Computed values

Y3AgPd2Si2Ge (Amm2) was studied in GGA-PBEsol, where its electronic density of states near the Fermi level (within about 0.4 eV) equals 0.515 states/eV per atom and its mixing energy relative to Y3Ag3Si2Ge and Y3Pd3Si2Ge in the P-62m structure equals 6.587 meV/atom.
Within r²SCAN, palladium-site indium (In(Pd)) in monoclinic PdAu2Zn5 (No. 12) (on 1 of 4 sublattice sites) is found to have an electronic density of states near the Fermi level (within about 0.4 eV) of 0.222 states/eV per atom.
A neutral Si vacancy (site 3 of 3) in Y2Co4Si3P (P4mm) (40-atom cell) was studied in HSE, where its electronic density of states near the Fermi level (within about 0.4 eV) equals 0.330 states/eV per atom, its net magnetic moment of the simulation cell (spin only) equals 11.04 μB and its maximum atom-resolved spin moment equals 1.596 μB.
Within OFR2, orthorhombic Sc3Fe2RuSi3 (No. 38) is found to have an electronic density of states near the Fermi level (within about 0.4 eV) of 0.534 states/eV per atom, a spin polarization ratio near the Fermi energy of -10.87 % and a maximum atom-resolved spin moment of 0.574 μB.
4Hb-TaS2 (No. 194) was studied in OFR2, where its electronic density of states near the Fermi level (within about 0.4 eV) equals 0.540 states/eV per atom.
A neutral aluminum antisite on the palladium site (Al(Pd)) (site 1 of 5) in tetragonal Sc3Pd12Al (No. 123) (32-atom simulation cell) was studied in SOGGA, where its electronic density of states near the Fermi level (within about 0.4 eV) equals 0.511 states/eV per atom.
A neutral tantalum antisite on the molybdenum site (Ta(Mo)) in orthorhombic Ta7Mo (No. 47) (32-atom simulation cell) was studied in GGA-PBEsol, where its electronic density of states near the Fermi level (within about 0.4 eV) equals 1.192 states/eV per atom.
Within r²SCAN+SOC, monoclinic ZrTe2 (No. 12) is found to have an electronic density of states near the Fermi level (within about 0.4 eV) of 0.261 states/eV per atom.
Within revTPSS, cubic Ti2Ir6B (No. 225) is found to have an electronic density of states near the Fermi level (within about 0.4 eV) of 0.387 states/eV per atom.
Iron-site cobalt (Co(Fe)) (next to 1 B, 4 Fe, 1 Nb and 4 Ta) in orthorhombic TaNbFe2B2 (No. 38) (on 1 of 10 sublattice sites) was studied in r²SCAN, where its electronic density of states near the Fermi level (within about 0.4 eV) equals 0.335 states/eV per atom, its spin polarization ratio near the Fermi energy equals -15.94 %, its net magnetic moment of the simulation cell (spin only) equals 21.26 μB and its maximum atom-resolved spin moment equals 2.671 μB.
YHfIr2 (P4/mmm) was studied in GGA-PBEsol, where its electronic density of states near the Fermi level (within about 0.4 eV) equals 0.638 states/eV per atom.
Carbon-site tin (Sn(C)) (site 6 of 8) in monoclinic W3Si5C8 (No. 6) (on 1 of 16 sublattice sites) was studied in HSE (remark: doubtful: the cell isn't fully relaxed), where its electronic density of states near the Fermi level (within about 0.4 eV) equals 0.165 states/eV per atom.